Calculated properties

Q: What does DFT (LDA) give for neutral antisite nickel on the scandium sublattice (Ni_Sc) (6-fold site) in Ni4Sc3P4 in C2/m (33-atom simulation cell, with respect to the elemental phases) (remark: doubtful: it includes the strain energy of another functional's geometry)?
A: The formation energy is 3.91 eV.